Simulation summary

At the rev-vdW-DF2 level, a single manganese atom substituted into the copper lattice 2.1 Å beneath the (111) face shows a height h of Mn above the top atoms of the bare surface of -2.00 angstrom, a Δr(Mn) relative to the lattice site of 0.06 angstrom, a nearest-neighbor Mn–Cu distance of 2.54 angstrom, a Bader charge on Mn of 0.56 e, a change in the slab's magnetic moment of 3.9 μB and a largest shift in a host atom's position of 0.06 angstrom. At the rev-vdW-DF2 level, a substitutional Mn atom in the top layer of Ru(0001) shows a height h of Mn above the top atoms of the bare surface of 0.04 angstrom, a Δr(Mn) relative to the lattice site of 0.04 angstrom, a nearest-neighbor Mn–Ru distance of 2.61 angstrom, a Bader charge on Mn of 0.51 e, a change in the slab's magnetic moment of 2.4 μB and a largest shift in a host atom's position of 0.02 angstrom.